{"compound": "Rh3Pt2Ni", "space_group": "C2/m", "method": "PBEsol", "longitudinal sound velocity vl (polycrystalline) [km/s]": 5.374, "polycrystalline shear wave velocity [km/s]": 2.872, "Debye temperature derived from elastic moduli [K]": 400.2}
{"compound": "Ni₂Au", "space_group": "P3̄m1, no. 164", "method": "r2SCAN", "longitudinal sound velocity vl (polycrystalline) [km/s]": 4.391, "polycrystalline shear wave velocity [km/s]": 2.051, "Debye temperature derived from elastic moduli [K]": 290.5}
{"compound": "MnReB8", "space_group": "P2/m", "method": "r2SCAN", "longitudinal sound velocity vl (polycrystalline) [km/s]": 9.262, "polycrystalline shear wave velocity [km/s]": 5.790, "Debye temperature derived from elastic moduli [K]": 959.0}
{"compound": "cubic perovskite BaMoO₃", "space_group": "Pm3̄m, no. 221", "method": "PET-MAD-S 1.6 (machine-learned potential)", "longitudinal sound velocity vl (polycrystalline) [km/s]": 6.351, "polycrystalline shear wave velocity [km/s]": 3.560, "Debye temperature derived from elastic moduli [K]": 499.3}
{"compound": "CaPbY₄O₈", "space_group": "F4̄3m, no. 216", "method": "MACE-MPA-0 (machine-learned potential)", "longitudinal sound velocity vl (polycrystalline) [km/s]": 5.373, "polycrystalline shear wave velocity [km/s]": 2.568, "Debye temperature derived from elastic moduli [K]": 336.9}
{"compound": "Ti₆In₂O", "space_group": "Fm3̄m, no. 225", "method": "PBEsol", "longitudinal sound velocity vl (polycrystalline) [km/s]": 5.849, "polycrystalline shear wave velocity [km/s]": 3.019, "Debye temperature derived from elastic moduli [K]": 402.4}
{"compound": "pyrite-type PbO₂", "space_group": "Pa3̄, no. 205", "method": "AM05", "longitudinal sound velocity vl (polycrystalline) [km/s]": 4.691, "polycrystalline shear wave velocity [km/s]": 2.403, "Debye temperature derived from elastic moduli [K]": 340.8}
{"compound": "Cr₁₁Si₅", "space_group": "Pm3̄m, no. 221", "method": "MACE-MPA-0 (machine-learned potential)", "longitudinal sound velocity vl (polycrystalline) [km/s]": 6.587, "polycrystalline shear wave velocity [km/s]": 3.160, "Debye temperature derived from elastic moduli [K]": 469.4}
{"compound": "Ir₃CuN", "space_group": "Pm3̄m, no. 221", "method": "PET-OMat-S (machine-learned potential)", "longitudinal sound velocity vl (polycrystalline) [km/s]": 4.724, "polycrystalline shear wave velocity [km/s]": 2.316, "Debye temperature derived from elastic moduli [K]": 327.1}
{"compound": "MnRu₂In₃", "space_group": "P4/mmm, no. 123", "method": "r2SCAN", "longitudinal sound velocity vl (polycrystalline) [km/s]": 4.749, "polycrystalline shear wave velocity [km/s]": 2.609, "Debye temperature derived from elastic moduli [K]": 337.6}
{"compound": "MnSTe", "space_group": "F-43m", "method": "PET-OMat-S (machine-learned potential)", "longitudinal sound velocity vl (polycrystalline) [km/s]": 3.932, "polycrystalline shear wave velocity [km/s]": 2.255, "Debye temperature derived from elastic moduli [K]": 277.7}
{"compound": "L12 TaRh3", "space_group": "Pm-3m", "method": "PET-OMat-S (machine-learned potential)", "longitudinal sound velocity vl (polycrystalline) [km/s]": 5.729, "polycrystalline shear wave velocity [km/s]": 3.291, "Debye temperature derived from elastic moduli [K]": 443.8}